Formula, Symmetry, Case, Theory, Remark, Result
La2STe2(010) surface, "Cmc21, no. 36", 8.8 Å slab, vdW-DF3-opt1, doubtful: it includes the strain energy of another functional's geometry, surface energy γ 0.83 J/m²
In2Ga6Se7S, -, sheet, PBEsol+D3(BJ), -, theoretical widest band gap in the vicinity of the Fermi level 1.663 eV; theoretical ε(lowest unoccupied) − ε(highest occupied) 1.663 eV
Hf2Ir5Pt, Pbam, "neutral Ir vacancy (site 3 of 3), 32-atom cell", HSE06, -, density of electronic states g(E) within roughly 0.4 eV on either side of the Fermi level 0.437 states/eV per atom
h-W2N3, -, -, LDA, -, theoretical VBM–CBM gap 0.00 eV
SnAu3Sc4, "R-3m, no. 166", "Zn_Sn center, 1 of 4 replaced", GGA-PBEsol, -, ΔE_sub 0.36 eV
Nb5B2As, "Fmmm, no. 69", "V_As[0] center, 32-atom supercell", HSE06, -, density of electronic states g(E) within roughly 0.4 eV on either side of the Fermi level 0.326 states/eV per atom
L12 Pt3Cr(311) surface, "Pm-3m, no. 221", 5.8 Å slab, vdW-DF-cx, -, E_vac − E_F 4.98 eV
AlGa2Ta, "I4/mmm, no. 139", -, GGA-PBEsol, without LO-TO splitting, ω_max(Γ) 338 cm^-1